Task: estimate the r²SCAN+rVV10 with HSE06 band edges result for interstitial H in Ag2SnTe2S (Cmc21) (in the growth that favours it most) (remark: further charges may be stable).
Answer: formation energy with Fermi level in mid gap 1.36 eV